Calculated properties

When YPdGa in P-62m (-2.4% biaxial strain in the (0001) plane) is calculated with DFT-r2SCAN, the (0001) out-of-plane strain is 3.946 %.
We ran OFR2 on hcp Ar in P6₃/mmc, hexagonal (remark: doubtful) and found that its hole effective mass (harmonic mean over directions) is 3.908 m_0.
We ran DFT-PBEsol on NiIr₈ in I4/mmm, tetragonal (P = 10 GPa) and found that its density of states within about 0.2 eV of the Fermi energy is 1.045 states/eV per atom.
We ran DFT (LDA) on ScYCSe in P6₃mc, hexagonal and found that its density of states within about 0.2 eV of the Fermi energy is 0.096 states/eV per atom.